Simulation summary

SOGGA predicts that S4V3 (space group #12) (remark: not the ground state; doubtful: it includes the strain energy of another functional's geometry) has a ΔH_f of -1.1 eV/atom.
r²SCAN predicts that CrGa3Rh4 (space group #166) has an a of 4.262 Å and a lattice parameter c of 20.75 Å.